Simulation summary

formula, space group, system, functional, remark, result
Al2Hf2O7, C2/m, -, MACE-MPA-0 (machine-learned potential), -, V/N 12.7 Å3/atom
Al3GaInSb5, "R3m, rhombohedral", -, HSE06, -, calculated min. direct gap 0.944 eV
Fe2CuAuO4, "P-6m2, hexagonal", under biaxial strain of -1.2% in the (0001) plane, PET-OMat-S (machine-learned potential), -, "energy relative to the unstrained structure 2.482 meV/atom; average in-plane normal stress (+ tensile, − compressive) -2.701 GPa"
Pt2ZnGe2, P-3m1, at 8 GPa, r²SCAN, -, lattice parameter a 4.247 Å; lattice parameter c 5.109 Å; theoretical density 12.50 g/cm3; ⟨d_NN⟩ 2.504 Å
VNa3Se4, "Imm2, orthorhombic", in the Ag3VSe4 lattice, BEEF-vdW, -, net spin moment 0.00 Bohr magnetons per atom
YSc3BN5, Imm2, -, GW (G0W0@HSE06), -, median ħω of optical transitions 4.063 eV
Sn2Cd6Se6TeS, Imm2, -, optPBE-vdW, doubtful: it includes the strain energy of another functional's geometry, E_form -0.47 eV per atom
C2HgN2, "I-42d, tetragonal", [110]–[001] shear strain: +4.5%, EV93, -, calculated energy band gap 4.99 eV